First-principles data

- Cd2ZnHgTe4 (Cm): vdW-DF-C09 formation energy referenced to the Cm phases of CdHgTe2 and CdZnTe2 3.660 meV atom⁻¹